[G0W0@ωB97X-D3(BJ)//ωB97X-D3(BJ)] gaseous WF3(NH2), name: amidotrifluorotungsten (remark: not checked against measurements): binding energy of occupied level 7 counted down from the HOMO, degenerate levels counted once = 16.3 eV, binding energy of occupied level 8 counted down from the HOMO, degenerate levels counted once = 16.5 eV, binding energy of occupied level 9 counted down from the HOMO, degenerate levels counted once = 17.2 eV, binding energy of occupied level 10 counted down from the HOMO, degenerate levels counted once = 18.2 eV, binding energy of occupied level 11 counted down from the HOMO, degenerate levels counted once = 18.3 eV, binding energy of occupied level 12 counted down from the HOMO, degenerate levels counted once = 27.5 eV
[r2SCAN] a-InGaZnO (In:Ga:Zn = 3:2:1), In atom (bonded to 6 O; to 5 O without the defect; 2.35 Å from the defect) at an O vacancy (charge +2; the missing O was bonded to 1 In and 2 Ga; nearest metals Ga at 1.7 Å, In at 2.3 Å, Ga at 2.9 Å, Ga at 3.0 Å and In at 3.5 Å) (remark: such values missed their lab check, which had only other elements; a learned potential made the glass): ¹¹⁵In quadrupolar coupling constant C_Q = -140 MHz, EFG asymmetry parameter η = 0.54
[rev-vdW-DF2] Si3N4 (amorphous, surface NH2: 4.3 nm⁻², surface NH: 4.3 nm⁻²), band of the C-H stretch of CH3 bonded to N (the 2nd highest in wavenumber of 3 such; one mode per cell) at the reacting site after the step N-H* + Hf(NMe2)4 → N-Hf(NMe2)3* + HNMe2, supercell cross-section 1.2 nm² (remark: such values missed their lab check in r2SCAN+rVV10; one small patch, and a learned potential made the glass; the product may have lower forms): harm. freq. = 2917 cm⁻¹
[rev-vdW-DF2//r²SCAN+rVV10] solid LaCl3 (P63/m), etch reaction LaCl3(s) + en(g) → LaCl3(en)(g) (en = ethylenediamine) (remark: only r2SCAN+rVV10 has a lab check's verdict): overall reaction energy per removed atom = 1.19 eV